* SnZrGe [Cmcm, orthorhombic]: r2SCAN E$_{form}$ -0.47 eV/atom
* hexagonal MgB$_2$: r2SCAN E$_{form}$ -0.18 eV/atom [observed: formation enthalpy = -13.3 kcal/mol (298 K)]
* RuAg$_4$O$_5$ [R-3m, rhombohedral]: r2SCAN E$_{form}$ -0.27 eV/atom
* L12 SnNi$_3$: r2SCAN E$_{form}$ -0.13 eV/atom [observed: SnNi3 (LT, P63/mmc): formation enthalpy = -99.6 kJ/mol (298 K, nominal composition Ni0.74Sn0.26, tin solution calorimetry)]
* Ge$_2$S$_3$F$_2$ [Pnma, orthorhombic]: r2SCAN+rVV10 E$_{form}$ -1.16 eV/atom
* CrGa$_2$ScSe$_6$ [Pmn2$_1$, orthorhombic]: r2SCAN+rVV10 E$_{form}$ -1.05 eV/atom
* SnMgYLuO$_6$ [R3, rhombohedral]: r2SCAN E$_{form}$ -3.06 eV/atom
* TiCa$_6$O$_8$ [Fm-3m, cubic], spin-unpolarized: r2SCAN E$_{form}$ -3.28 eV/atom